Calculated properties

crystal; space group; case; functional; computed E_gap (HOMO-LUMO) [eV]
Ga₆AlSb₇; Cm; lead-on-gallium substitution (Pb_Ga) (site 2 of 6), 1 out of 18; r²SCAN; 0.000
Ta₇NbN₈; C2; phosphorus-on-nitrogen substitution (P_N) (site 4 of 4), 1 out of 24; HSE06; 0.000